We ran r²SCAN on monoclinic CuFeIO₆ (Pc) and found that its CBM effective mass is 12.00 m_0.

We ran r²SCAN on tetragonal B₂Ru₅TiZr₂ (P4/mbm) and found that its absorption cross section per unit volume of a small sphere in water from 400 to 700 nm is 7.1 μm²/μm³ and its absorption cross section per unit volume of a small sphere in water from 700 to 1350 nm is 4.2 μm²/μm³.

When BaMgSn (Pnma) is calculated with HSE, the calculated minimum direct energy gap is 0.29 eV, the calculated band gap including spin-orbit coupling is 0.09 eV and the calculated minimum direct band gap with spin-orbit coupling is 0.18 eV.

When Ag2TeSeS2 (Cc) is calculated with r²SCAN, the E_above_hull is 1 meV atom⁻¹, the E_coh per atom is 2.83 eV atom⁻¹, the crystal density is 5.50 g/cm³ and the SOC-corrected formation energy is -0.082 eV atom⁻¹.

We ran r²SCAN on ZrTi2Ga2 (P4/mbm) and found that its enthalpy of formation is -0.49 eV atom⁻¹.

We ran r²SCAN on hexagonal Fe₆GaMn (P6̄m2) and found that its logarithmic volume derivative of the magnetic moment is 0.84 and its bulk modulus B is 137 GPa.

When hexagonal Al₃Ca₃Ge₂Pt (P6̄2m) is calculated with r²SCAN, the Ge 4p PDOS per atom integrated over occupied states is 3.6 and the band center ε_4p − EF of occupied Ge states is -1.90 eV.

When orthorhombic As₄LaTh₃ (Cmmm) is calculated with r²SCAN+rVV10, the ε2^inter(3 eV) is 7.4 and the ε2^inter(5 eV) is 8.7.